First-principles data

The (010) surface of RhSnTe (space group P21/c) (9.9 Å film) was studied in r²SCAN+rVV10, where its E$_{surf}$ equals 1.30 J m-2.
Within PBEsol, Zn substituting for Cu (10-fold site) in Ir2Cu3Al5 (space group C2/m) (1 in 12) is found to have a density of states within about 0.4 eV of the Fermi energy of 0.309 states/eV per atom.
the AlCd$_2$AgO$_4$(100) surface (space group I-42m) (12.6 Å thick film) was studied in HSE06, where its ionisation energy equals 7.44 eV.
K on the Bi site in R-phase bismuth ferrite (substituted fraction x = 1/8) was studied in MS0, where its ΔE$_{sub}$ equals -0.36 eV.
Within DD-r²SCANH, K2NiF4-type Ca2SiO4 (space group I4/mmm) is found to have a calculated max. energy gap near E$_F$ of 7.622 eV and a calculated energy gap between occupied and unoccupied states of 7.622 eV.
Within r²SCAN+SOC, the MoWGe$_2$Si$_2$(010) surface (space group Amm2) (4.6 Å thick film) (remark: doubtful: it includes the strain energy of another functional's geometry) is found to have an E$_{surf}$ of 1.94 J m-2.
SrTl (space group Pm-3m) was studied in r2SCAN, where its density of states within about 0.2 eV of the Fermi energy equals 0.524 states/eV per atom and its Fermi velocity averaged over the Fermi surface equals 8.724 10⁵ m/s.
Within HSE06, the TiHf$_2$N$_2$(001) surface (space group C2/m) (16.9 Å thick film) is found to have an E$_{vac}$ − E$_F$ of 3.08 eV.
Within HSE06, the ordered Mg$_{0.5}$Cd$_{0.5}$S(010) surface (space group Pmmn) (13.2 Å thick film) is found to have a calculated energy band gap of 2.20 eV.
Within HSE06, Au$_4$InTlK$_2$I$_8$ (space group P222) is found to have a mean atomic volume of 41.5 A^3/atom.
Within vdW-DF3-opt1, WV$_2$Ge$_6$ (space group C222) (remark: doubtful: it includes the strain energy of another functional's geometry) is found to have an E$_{form}$ of -0.11 eV atom⁻¹.
Within PBEsol, a (0001)-oriented slab of In$_2$AgNi$_2$ (approximately 10 Å thick, indexed in the ordered unit cell, with Al on the outermost In sites) is found to have an average nearest-neighbor distance of 2.475 Å, an out-of-plane distance between the outermost atoms of 8.382 Å and a d$_{NN}$ between a substituted site and the rest of the film of 2.312 Å.
Within MEAM (force field), PtFe$_3$ (space group P6$_3$/mmc) (remark: without LO-TO splitting) is found to have an ω$_{max}$(Γ) of 245 1/cm.
Within SCAN+rVV10, Sb on the Se site (6-fold site) in ZrCuCsSe$_3$ (space group Cmcm) (substituted fraction x = 1/18) (remark: doubtful: it includes the strain energy of another functional's geometry) is found to have a ΔE$_{sub}$ of 2.69 eV.
A (110) film of CeC2 (about 10 Å thick, with La for the outermost Ce) was studied in r2SCAN, where its calculated energy band gap equals 0.00 eV.
AlNi$_3$La$_2$Ge$_4$ (space group C222) was studied in LAK, where its density of states within about 0.4 eV of the Fermi energy equals 0.394 states/eV per atom.
Within HSE06, a neutral Mg antisite on the Si site in Cu$_2$LaMgSi$_2$ (space group C2/m) (supercell of 24 atoms) is found to have a density of states within about 0.4 eV of the Fermi energy of 0.263 states/eV per atom.
A (010)-oriented slab of CrV (t$_{film}$ ≈ 10 Å, surface ∥ parent {110}_cubic, outermost Cr → Fe) was studied in PBEsol, where its E$_{vac}$ − E$_F$ equals 4.71 eV.
Within r2SCAN, the RbICl(100) surface (space group P-1) (18.3 Å thick film) is found to have an E$_{surf}$ of 0.18 J m-2.
Zn$_6$RhY$_2$ (space group P-3m1) was studied in r²SCAN+SOC (remark: doubtful: it includes the strain energy of another functional's geometry), where its E$_{form}$ equals -0.44 eV atom⁻¹.
the Ni$_3$Rh$_4$Ge(100) surface (space group I4/mmm) (9.5 Å thick film) was studied in r2SCAN (remark: doubtful), where its magnetic moment per atom equals 0.58 Bohr magnetons per atom.
Within HISS, the orthorhombic CoRuTi2Si2(100) surface (space group #31) (t_film = 7.6 Å) (remark: doubtful: it includes the strain energy of another functional's geometry) is found to have an E$_{surf}$ of 2.84 J m-2.
Within r2SCAN, Ir on the Co site in PdCoGe$_4$ (space group R-3m) (substituted fraction x = 1/4) is found to have a unit-cell parameter a of 4.080 Å, a c-axis length of 20.76 Å, a doped-site bond distance d$_{avg}$, averaged over the 8 nearest neighbours of 2.547 Å and a change in cell volume per atom of 1.977 %.
Within r²SCAN+D3(BJ), a 2D sheet of VZrHfS$_6$ (space group R3) (1 layer thick) is found to have an average nearest-neighbor distance of 2.445 Å, an out-of-plane distance between the outermost atoms of 2.856 Å and a unit-cell parameter a of 6.143 Å.